With r2SCAN+rVV10, we obtain for the ligand transfer F* + TiCl4 → Cl* + TiFCl3, which hands Cl to the added Al atom (originally bonded to 5 F; already with 1 Cl in place of as many F) on α-AlF3(01-12) with a single AlF3 ad-unit (periodic surface cell, 1.92 nm² in area) a length of the newly formed Cl-Al bond in the product of 2.38 Å.